amorphous Ga-Zn oxide (Ga:Zn = 1:5), O atom (bonded to 1 Ga and 3 Zn; 2.63 Å from the defect) at an O vacancy holding one H (charge -1; as H on metal; the missing O was bonded to 5 Zn; nearest metals Zn at 2.0 Å, Zn at 2.0 Å, Zn at 2.2 Å, Zn at 2.4 Å and Zn at 2.5 Å) / LAK on r2SCAN geometries (remark: such values missed their lab check; a learned potential made the glass; it may ionize in a larger cell; metals trap two of the electrons, and in HSE06 such forms are almost never as stable as charge +1) / quadrupole coupling C_Q of ¹⁷O -2.92 MHz
amorphous In-Ga mixed oxide with a molar In-to-Ga ratio of 1:5, Ga atom (neighbours O at 1.85, 1.91, 1.92, 1.93 and 2.11 Å; nearest metal Ga at 2.82 Å; 4.23 Å from the defect) at an O vacancy (charge +1; the missing O was bonded to 1 In and 2 Ga; nearest metals In at 2.1 Å, Ga at 2.2 Å, Ga at 2.4 Å, Ga at 2.8 Å and Ga at 2.8 Å) / LAK on r2SCAN geometries (remark: not checked against measurements; a learned potential made the glass; the isotropic part lacks core polarization; this form is never the stable one in HSE06) / isotropic ⁶⁹Ga hyperfine coupling 42.7 MHz / principal ⁶⁹Ga hyperfine value (smallest in size) 41.1 MHz / principal ⁶⁹Ga hyperfine value (middle in size) 41.3 MHz / principal ⁶⁹Ga hyperfine value (largest in size) 45.5 MHz